Compound; Space group; Functional; Energy of mixing ΔE_mix (reference states: YNi4Cd and LuNi4Cd, both in space group F-43m) [meV per atom]
tetragonal YLuNi8Cd2; P-4m2; MACE-MPA-0 (machine-learned potential); 0.005